DFT results

When an O atom (bonded to 2 In and 1 Ga; 2.89 Å from the defect) at interstitial H (charge +1; as a hydroxyl; nearest metals In at 2.5 Å, Ga at 2.5 Å, In at 2.6 Å, Ga at 3.0 Å and Ga at 3.0 Å) in amorphous 1:2:1 indium-gallium-zinc oxide is calculated with HSE06 on r2SCAN geometries (remark: such values missed their lab check; a learned potential made the glass; includes a lasting rearrangement of the glass), the ¹⁷O quadrupole coupling C_Q (eQV_zz/h) is 5.48 MHz.
We ran LAK on r2SCAN geometries on an O atom (bonded to 3 In and 1 Zn; 3.36 Å from the defect) at an O vacancy holding one H (charge +1; as H on metal; the missing O was bonded to 1 In, 1 Ga and 2 Zn; nearest metals Ga at 1.9 Å, Zn at 2.1 Å, Zn at 2.5 Å, In at 2.6 Å and Ga at 3.5 Å) in amorphous InGaZnO4 quenched at 3 K/ps (remark: such values missed their lab check; a learned potential made the glass; the sign means little, as η is near 1) and found that its ¹⁷O quadrupole coupling C_Q (eQV_zz/h) is -1.93 MHz.
When an O atom (bonded to 3 In and 1 Zn at 2.00 to 2.26 Å) in amorphous In-Zn mixed oxide with a molar In-to-Zn ratio of 1:1 (sample 4, generated by quenching, no defect introduced) is calculated with HSE06 on r2SCAN geometries (remark: such values missed their lab check; a learned potential made the glass), the ¹⁷O quadrupole coupling C_Q (eQV_zz/h) is -1.29 MHz.
When an O atom (bonded to 4 In at 2.23 to 2.33 Å) in amorphous 3:2:1 indium-gallium-zinc oxide (sample 1, generated by quenching, no defect introduced) is calculated with r2SCAN with semicore states (remark: such values missed their lab check; a learned potential made the glass), the ¹⁷O quadrupole coupling C_Q (eQV_zz/h) is -1.82 MHz.
When an O atom (bonded to 3 In; 3.98 Å from the defect) at an O vacancy holding one H (charge -1; as H on metal; the missing O was bonded to 2 In and 1 Ga; nearest metals Ga at 1.9 Å, In at 2.2 Å, In at 2.5 Å, In at 3.5 Å and In at 3.7 Å) in amorphous 3:1:1 indium-gallium-zinc oxide is calculated with LAK on r2SCAN geometries (remark: such values missed their lab check; a learned potential made the glass; it may ionize in a larger cell; metals trap two of the electrons, and in HSE06 such forms are almost never as stable as charge +1), the ¹⁷O quadrupole coupling C_Q (eQV_zz/h) is -2.54 MHz.
When an O atom (bonded to 2 In and 1 Ga; to 3 In and 1 Ga without the defect; 2.64 Å from the defect) at interstitial H (charge -1; as H on metal; nearest metals In at 1.9 Å, In at 2.0 Å, Ga at 2.8 Å, In at 3.0 Å and In at 3.1 Å) in amorphous 4:1:1 indium-gallium-zinc oxide is calculated with HSE06 on r2SCAN geometries (remark: such values missed their lab check; a learned potential made the glass; usually not the lowest form at this charge), the ¹⁷O quadrupole coupling C_Q (eQV_zz/h) is 4.56 MHz.
When an O atom (bonded to 1 In and 2 Zn; 3.07 Å from the defect) at an O vacancy holding two H (charge +2; as one H on metal and a hydroxyl; the missing O was bonded to 4 In; nearest metals In at 2.0 Å, In at 2.2 Å, In at 2.3 Å, In at 2.5 Å and Ga at 3.5 Å) in amorphous 3:1:2 indium-gallium-zinc oxide is calculated with LAK on r2SCAN geometries (remark: such values missed their lab check; a learned potential made the glass; includes a lasting rearrangement of the glass), the ¹⁷O quadrupole coupling C_Q (eQV_zz/h) is 4.15 MHz.
When an O atom (bonded to 2 In and 1 Ga; 2.77 Å from the defect) at an O vacancy holding one H (charge +1; as H on metal; the missing O was bonded to 1 In and 2 Ga; nearest metals Ga at 1.7 Å, In at 2.2 Å, Ga at 2.4 Å, Ga at 2.7 Å and Ga at 3.5 Å) in amorphous In-Ga mixed oxide with a molar In-to-Ga ratio of 3:1 is calculated with LAK on r2SCAN geometries (remark: such values missed their lab check; a learned potential made the glass), the ¹⁷O quadrupole coupling C_Q (eQV_zz/h) is 4.93 MHz.